Calculated properties

## AlCu in P63/mmc, No. 194, lattice parameters set to AgAl values
PET-OMat-S (machine-learned potential) results
stiffness matrix element C11: 29.26 GPa
stiffness matrix element C12: 45.42 GPa
stiffness matrix element C13: 12.39 GPa
stiffness matrix element C33: 84.57 GPa
stiffness matrix element C44: 19.80 GPa

## Be2CaSb2 in P-3m1, No. 164
GGA-PBEsol results
remark: doubtful: the cell is unstable against strain in DFT
stiffness matrix element C11: 121.0 GPa
stiffness matrix element C12: 31.33 GPa
stiffness matrix element C13: 30.43 GPa
stiffness matrix element C33: 98.00 GPa
stiffness matrix element C44: -25.47 GPa

## W3Nb in Pm-3m, No. 221
GGA-PBEsol results
remark: doubtful: the cell is unstable against strain in DFT
stiffness matrix element C11: -44.72 GPa
stiffness matrix element C12: 420.9 GPa
stiffness matrix element C44: -197.1 GPa

## ZnCu in Pm-3m, No. 221, lattice parameters set to AuZn values
SevenNet-0 (machine-learned potential) results
stiffness matrix element C11: 10.37 GPa
stiffness matrix element C12: 21.00 GPa
stiffness matrix element C44: 8.77 GPa
experiment: unstrained ZnCu (B2, Pm-3m): C12 = 110 GPa (single crystal, 298 K); unstrained ZnCu (Pm-3m): C11 = 129.1 GPa (single crystal); unstrained ZnCu (bcc, Pm-3m): C44 = 82.4 GPa (single crystal, ordered)

## LiN3 in R-3m
SevenNet-l3i5+D3(BJ) (machine-learned potential) results
remark: doubtful: the cell is unstable against strain in DFT
stiffness matrix element C11: 48.78 GPa
stiffness matrix element C12: 10.43 GPa
stiffness matrix element C13: 30.91 GPa
stiffness matrix element C33: 167.9 GPa
stiffness matrix element C44: -8.06 GPa

## NaNSe3 in R-3c
GGA-PBEsol results
remark: doubtful: the cell is unstable against strain in DFT
stiffness matrix element C11: -13.67 GPa
stiffness matrix element C12: 70.29 GPa
stiffness matrix element C13: 13.57 GPa
stiffness matrix element C33: 21.02 GPa
stiffness matrix element C44: 6.19 GPa

## CuAlTe2 in R-3m
GGA-PBEsol results
stiffness matrix element C11: 64.77 GPa
stiffness matrix element C12: 23.02 GPa
stiffness matrix element C33: 190.8 GPa
stiffness matrix element C44: 1.30 GPa
shear modulus (VRH average): 10.81 GPa
Young's modulus (Voigt–Reuss–Hill average): 30.15 GPa

## YCdPb in F-43m
PET-OMAD-S (machine-learned potential) results
stiffness matrix element C11: 39.35 GPa
stiffness matrix element C12: 45.03 GPa
stiffness matrix element C44: -0.10 GPa

## Cu3Pt2 in P-3m1, No. 164
SevenNet-0 (machine-learned potential) results
stiffness matrix element C11: 151.9 GPa
stiffness matrix element C12: 143.4 GPa
stiffness matrix element C13: 83.11 GPa
stiffness matrix element C33: 237.7 GPa
stiffness matrix element C44: -8.52 GPa

## AlCu2Ru in Fm-3m, No. 225
MACE-MPA-0 (machine-learned potential) results
stiffness matrix element C11: 172.7 GPa
stiffness matrix element C12: 184.4 GPa
stiffness matrix element C44: 108.8 GPa

## BN in P-6m2, No. 187, biaxial ε∥ = -1.5%, (0001) plane
rev-vdW-DF2 results
stiffness matrix element C11: 972.5 GPa
stiffness matrix element C12: 255.0 GPa
stiffness matrix element C13: 7.71 GPa
stiffness matrix element C33: 37.29 GPa
stiffness matrix element C44: -2.67 GPa

## SrGe4 in I4/mmm, No. 139
r²SCAN results
stiffness matrix element C11: 118.5 GPa
stiffness matrix element C12: 35.71 GPa
stiffness matrix element C13: 34.13 GPa
stiffness matrix element C33: 72.02 GPa
stiffness matrix element C44: 13.73 GPa

## CrPb2 in P6222
SevenNet-l3i5 (machine-learned potential) results
stiffness matrix element C11: 56.05 GPa
stiffness matrix element C12: 47.01 GPa
stiffness matrix element C13: 32.55 GPa
stiffness matrix element C33: 53.63 GPa
stiffness matrix element C44: -36.13 GPa

## Pb2HgTe3 in P-3m1
PET-OMat-S (machine-learned potential) results
stiffness matrix element C11: 40.64 GPa
stiffness matrix element C12: 45.09 GPa
stiffness matrix element C13: 32.08 GPa
stiffness matrix element C33: 51.39 GPa
stiffness matrix element C44: -8.37 GPa